Computed values

At the r2SCAN+rVV10 level, MgZrSb2 (space group P-3m1) shows a quadrupole coupling size (Zr) of 18.5 MHz, a highest NQR line (Zr) of 5.55 MHz, a field gradient Vzz (Sb) of -2.68 ×10²¹ V/m², a field gradient's asymmetry (Sb) of 0.00, a quadrupole coupling size (Sb) of 35.2 MHz and a highest NQR line (Sb) of 10.6 MHz.